Calculated properties

Task: estimate the DD-r2SCAN result for the point defect Hf_Ga in gallium phosphide (net spin 0 μB at charge +1 and 1 μB at charge 0) (remark: from an extrapolated curve; such barriers missed their lab check, and real ones can be far lower).
Answer: classical barrier to electron trapping by the defect in charge state +1, from configuration-coordinate curves 1.31 eV

Task: estimate the r2SCAN on PBEsol geometries result for randomly distributed substitutional Zn on Al sites in nickel monoaluminide in Pm-3m, cubic (6.1 per 100 lattice sites, or 12% of the Al sites).
Answer: approx. Ni share of PDOS(E_F) 91 %, approx. Al share of PDOS(E_F) 7 % and approx. Zn share of PDOS(E_F) 2 %

Q: What does ωB97X-D3(BJ) give for the transition state of the gas-phase ligand exchange Nb(CH3)3Cl2 + SiH3N(CH3)2 → Nb(N(CH3)2)(CH3)2Cl2 + SiH3CH3 (singlet path)?
A: The imaginary frequency magnitude is 249 cm^-1, the Nb–Si bond length (additional bond between the reactants) is 2.68 Å, the Mayer bond index of the additional Nb–Si bond joining the two reactants is 0.36, the Nb–H bond length (additional bond between the reactants) is 2.08 Å, the Mayer bond index of the additional Nb–H bond joining the two reactants is 0.25 and the Hirshfeld charge of the first reactant fragment is -0.09 e.

Task: estimate the HSE06 hybrid DFT result for Sc,W-codoped polar orthorhombic Hf0.5Zr0.5O2 (Pca2₁) with 12.5% Sc and 6.25% W on the cation sites (stress-free, one quasi-random Hf13Zr13Sc4W2O64 cell, single domain, axis 1 the long one and 3 along the polarization as counted from fluorite) (remark: not checked against measurements).
Answer: d33 -2.4 pm/V, d31 -8.8 pm/V, d32 -1.9 pm/V, d15 -8.1 pm/V, d24 4.8 pm/V and d33,f (clamped film, along c) -4.57 pm/V